rev-vdW-DF2 predicts that CH₃ adlayer on Si-terminated NbSi₂(101̄2) (surface cell area 1.53 nm²) (remark: the surface itself rearranges; may be far too high, as forms that rebuild the surface were set aside) has a work function (9.8 per nm²) of 3.54 eV and a mean Bader charge per adsorbate (9.8 per nm²) of -0.67 e.
rev-vdW-DF2 predicts that an adlayer of acac on Si-terminated CoSi2(111) (1.49 nm² cell, acac: acetylacetonate) has a work function (0.7 per nm²) of 4.17 eV, a mean Bader charge per adsorbate (0.7 per nm²) of -1.00 e, a work function (1.3 per nm²) of 3.50 eV, a mean Bader charge per adsorbate (1.3 per nm²) of -1.04 e, a work function (2.0 per nm²) of 3.21 eV and a mean Bader charge per adsorbate (2.0 per nm²) of -1.10 e.
RPBE on rescaled r2SCAN geometries predicts that a free-standing 3.06 nm thick (100) film of Al3Sc (Pm-3m) (15 atomic layers, both faces Al-terminated) (remark: this method missed its lab check on elements' work functions) has a work function of 4.25 eV.
r2SCAN meta-GGA gives a free-standing (110) slab, 1.12 nm thick, of molybdenum (Im3̄m, #229) (5 atomic planes, ordered array of 7.1 N adatoms per nm² on the upper surface) (remark: this method missed its lab check on elements' work functions) a work function (mean of the top and bottom faces) of 5.09 eV.
rev-vdW-DF2 gives H-covered Ni(111) surface (atomic H adlayer) (surface cell area 0.85 nm²) a work function (1.2 per nm²) of 5.34 eV, a mean Bader charge per adsorbate (1.2 per nm²) of -0.24 e, a work function (4.7 per nm²) of 5.38 eV, a mean Bader charge per adsorbate (4.7 per nm²) of -0.23 e, a work function (7.1 per nm²) of 5.40 eV and a mean Bader charge per adsorbate (7.1 per nm²) of -0.23 e.
r2SCAN+rVV10 gives pseudomorphic Ru on Pd(100) (2 monolayers) (remark: the slab's magnetism may be an artefact) a work function of 4.74 eV, a shortest distance from the first layer to substrate Pd of 2.77 Å, a Bader charge per atom of the first layer of 0.16 e, a magnitude of the top layer's Hirshfeld spin moment per atom of 0.69 μB and a top layer's d-band centre relative to the Fermi level of -1.54 eV.
rev-vdW-DF2 gives a cyclopentadienyl overlayer on NiSi₂(111) (Si-terminated) (surface cell area 1.15 nm²) (remark: a forced packing, past saturation) a work function (6.1 per nm²) of 4.06 eV and a mean Bader charge per adsorbate (6.1 per nm²) of -0.59 e.
r2SCAN+rVV10 gives pseudomorphic V/Pd(110) (3 monolayers) (remark: the slab's magnetism may be an artefact) a work function of 4.05 eV, a shortest distance from the first layer to substrate Pd of 2.57 Å, a Bader charge per atom of the first layer of 0.65 e, a magnitude of the top layer's Hirshfeld spin moment per atom of 2.03 μB and a top layer's d-band centre relative to the Fermi level of 0.78 eV.
rev-vdW-DF2 gives a layer of PF₃ adsorbed on the molybdenum/silicon-terminated (110) face of tetragonal-phase MoSi₂ (surface cell area 1.25 nm²) a work function (0.8 per nm²) of 4.80 eV, a mean Bader charge per adsorbate (0.8 per nm²) of -0.25 e, a work function (1.6 per nm²) of 5.06 eV, a mean Bader charge per adsorbate (1.6 per nm²) of -0.23 e, a work function (2.4 per nm²) of 5.26 eV and a mean Bader charge per adsorbate (2.4 per nm²) of -0.21 e.
rev-vdW-DF2 predicts that molecularly adsorbed 1,3-cyclohexadiene on Ru (101̄1) (1.59 nm² cell, chd: 1,3-cyclohexadiene) has a work function (1.3 per nm²) of 3.96 eV, a mean Bader charge per adsorbate (1.3 per nm²) of -0.49 e, a work function (1.9 per nm²) of 3.79 eV, a mean Bader charge per adsorbate (1.9 per nm²) of -0.47 e, a work function (3.8 per nm²) of 3.48 eV and a mean Bader charge per adsorbate (3.8 per nm²) of -0.44 e.
rev-vdW-DF2 gives P-covered Rh(111) surface (atomic P adlayer) (surface cell area 1.01 nm²) a work function (1.0 per nm²) of 5.41 eV, a mean Bader charge per adsorbate (1.0 per nm²) of 0.16 e, a work function (4.0 per nm²) of 5.36 eV, a mean Bader charge per adsorbate (4.0 per nm²) of 0.17 e, a work function (6.0 per nm²) of 5.28 eV and a mean Bader charge per adsorbate (6.0 per nm²) of 0.18 e.
r2SCAN+rVV10 predicts that an inhibitor layer of (3-aminopropyl)triethoxysilane (bound by APTES → SiC7H18NO2* + C2H5O*) on bare W(110) (1.48 nm² cell, 0.7 molecules per nm²) has a work function of 3.07 eV.
rev-vdW-DF2 predicts that an adlayer of EtCp on Ni-terminated δ-Ni2Si(100) (axes b < a < c) (surface cell area 1.05 nm²) has a work function (1.0 per nm²) of 4.28 eV, a mean Bader charge per adsorbate (1.0 per nm²) of -0.23 e, a work function (1.9 per nm²) of 3.81 eV, a mean Bader charge per adsorbate (1.9 per nm²) of -0.31 e, a work function (2.9 per nm²) of 4.22 eV and a mean Bader charge per adsorbate (2.9 per nm²) of -0.28 e.
r2SCAN+rVV10 predicts that pseudomorphic Pb on monolayer WS2 (2 monolayers) has a work function of 3.51 eV, a shortest distance from the first layer to substrate S of 3.60 Å, a Bader charge per atom of the first layer of 0.07 e and a magnitude of the top layer's Hirshfeld spin moment per atom of 0.00 μB.
rev-vdW-DF2 predicts that atomic N adlayer on Al/Ni-terminated NiAl(110) (surface cell area 0.94 nm²) (remark: the surface itself rearranges) has a work function (6.4 per nm²) of 4.87 eV, a mean Bader charge per adsorbate (6.4 per nm²) of -1.85 e, a work function (10.7 per nm²) of 4.84 eV and a mean Bader charge per adsorbate (10.7 per nm²) of -1.84 e.
rev-vdW-DF2 gives a layer of OH adsorbed on the nickel/silicon-terminated (010) face of NiSi (indexed with b < a < c) (surface cell area 1.16 nm²) (remark: the surface itself rearranges) a work function (8.7 per nm²) of 4.70 eV, a mean Bader charge per adsorbate (8.7 per nm²) of -0.79 e, a work function (10.4 per nm²) of 4.20 eV, a mean Bader charge per adsorbate (10.4 per nm²) of -0.79 e, a work function (12.1 per nm²) of 4.07 eV and a mean Bader charge per adsorbate (12.1 per nm²) of -0.78 e.